First-principles data

compound & space group & system & method & remark & result \\
\hline
corundum (aluminium oxide) & - & Pb-on-Al substitution, in its lowest form at each charge & r2SCAN & not checked against measurements & relaxation volume at charge -1, Fermi level at the top of the valence band 19.4 Å3; relaxation volume of the defect with charge -1, electron chemical potential at the CBM 11.5 Å3; formation energy shift per percent of tensile biaxial (001) strain, q = -1, at EF = EV -699 meV/%; linear coefficient of E_f(ε) for uniaxial stress in the [100] direction, ε > 0 in tension, charge state -1, εF at the VBM -246 meV/% \\
α-quartz silicon dioxide & - & complex of a Hf-on-Si substitution and a N-on-O substitution, in its lowest form at each charge & DD-r2SCAN & the pair may not be bound; not checked against measurements & defect relaxation volume for q = 0 25.7 Å3 \\
monoclinic HfO2 & P21/c & N on O's site next to Nb on Hf's site, in its lowest form at each charge & DD-r2SCAN & not checked against measurements & defect relaxation volume for q = 0 -2.0 Å3; biaxial strain coefficient of the formation energy, (001) plane, tensile strain positive, charge state q = 0 63 meV/%; strain coefficient of the formation energy for uniaxial stress along [100], tension positive, charge state q = 0 15 meV/% \\
ZB gallium(III) arsenide & - & complex of a Be-on-Ga substitution and an interstitial H atom, in its lowest form at each charge & HSE06 & - & defect relaxation volume for q = 0 -1.3 Å3; biaxial strain coefficient of the formation energy, (001) plane, tensile strain positive, charge state q = 0 7 meV/%; strain sensitivity of the defect formation energy under [110] uniaxial tensile stress, signed minimum over orientations (q = 0) -10 meV/%; strain derivative of the defect formation energy for uniaxial stress along [110] (tensile strain positive), charge state 0, maximum over defect orientations 17 meV/% \\
wurtzite gallium(III) nitride & - & complex of an Al-on-Ga substitution and a N self-interstitial, in its lowest form at each charge & r2SCAN & not checked against measurements & defect relaxation volume for q = 0 8.9 Å3; biaxial strain coefficient of the formation energy, (001) plane, tensile strain positive, charge state q = 0 -182 meV/%; strain sensitivity of the defect formation energy under [100] uniaxial tensile stress, signed minimum over orientations (q = 0) -100 meV/%; strain derivative of the defect formation energy for uniaxial stress along [100] (tensile strain positive), charge state 0, maximum over defect orientations -1 meV/% \\
monoclinic zirconium oxide & - & complex of a Ge-on-Zr substitution and a La-on-Zr substitution, in its lowest form at each charge & DD-r2SCAN & not checked against measurements & relaxation volume at charge -1, Fermi level at the top of the valence band 10.3 Å3; relaxation volume of the defect with charge -1, electron chemical potential at the CBM 10.0 Å3; formation energy shift per percent of tensile biaxial (001) strain, q = -1, at EF = EV -55 meV/%; linear coefficient of E_f(ε) for uniaxial stress in the [100] direction, ε > 0 in tension, charge state -1, εF at the VBM -96 meV/% \\
C-type scandium(III) oxide & - & complex of a N-on-O substitution and a missing Sc atom, in its lowest form at each charge & DD-r2SCAN & not checked against measurements & relaxation volume at charge +4, Fermi level at the top of the valence band 10.7 Å3; relaxation volume of the defect with charge +4, electron chemical potential at the CBM 15.9 Å3; lower bound over defect orientations of the formation energy change per unit tensile biaxial strain in the (001) plane, charge +4, Fermi level at VBM -182 meV/%; maximum dE_f/dε over defect orientations for biaxial tensile strain in the (001) plane, q = +4, EF at the VBM -107 meV/%; rate of change of the formation energy with uniaxial-stress tensile strain along [110], q = +4, Fermi energy at the valence band edge, lowest value over orientations -135 meV/%; strain coefficient of the formation energy (tension positive) for uniaxial loading along [110] with free lateral relaxation, most positive over orientations, charge +4, Fermi level at EV -6 meV/% \\
4H-carborundum & - & complex of an Al-on-Si substitution and a B-on-Si substitution, in its lowest form at each charge & DD-r2SCAN & the pair may not be bound; not checked against measurements & relaxation volume at charge -2, Fermi level at the top of the valence band -2.0 Å3; relaxation volume of the defect with charge -2, electron chemical potential at the CBM -3.0 Å3; formation energy shift per percent of tensile biaxial (001) strain, q = -2, at EF = EV 119 meV/%; rate of change of the formation energy with uniaxial-stress tensile strain along [100], q = -2, Fermi energy at the valence band edge, lowest value over orientations 43 meV/%; strain coefficient of the formation energy (tension positive) for uniaxial loading along [100] with free lateral relaxation, most positive over orientations, charge -2, Fermi level at EV 53 meV/% \\
MgO (magnesia) & Fm-3m, no. 225 & interstitial Ar atom, in the lowest form on its migration path & HSE06 & a rival form or path lies close; not checked against measurements & defect relaxation volume for q = 0 34.4 Å3 \\
HfZrO4 & Pc & F on O's site next to Ti on Hf's site, an ordered alloy, in its lowest form at each charge & r2SCAN & not checked against measurements & relaxation volume at charge +1, Fermi level at the top of the valence band -3.6 Å3; relaxation volume of the defect with charge +1, electron chemical potential at the CBM -1.5 Å3; formation energy shift per percent of tensile biaxial (001) strain, q = +1, at EF = EV 59 meV/%; linear coefficient of E_f(ε) for uniaxial stress in the [100] direction, ε > 0 in tension, charge state +1, εF at the VBM -16 meV/% \\
wurtzite zinc(II) oxide & - & S-on-O substitution, in its lowest form at each charge & DD-r2SCAN & not checked against measurements & defect relaxation volume for q = 0 12.0 Å3; biaxial strain coefficient of the formation energy, (001) plane, tensile strain positive, charge state q = 0 -110 meV/%; strain coefficient of the formation energy for uniaxial stress along [100], tension positive, charge state q = 0 -30 meV/% \\
w-aluminium nitride & - & complex of a C-on-N substitution and a Zn-on-Al substitution, in its lowest form at each charge & DD-r2SCAN & not checked against measurements & relaxation volume at charge -1, Fermi level at the top of the valence band 7.6 Å3; relaxation volume of the defect with charge -1, electron chemical potential at the CBM 0.5 Å3; formation energy shift per percent of tensile biaxial (001) strain, q = -1, at EF = EV -325 meV/%; linear coefficient of E_f(ε) for uniaxial stress in the [100] direction, ε > 0 in tension, charge state -1, εF at the VBM -116 meV/% \\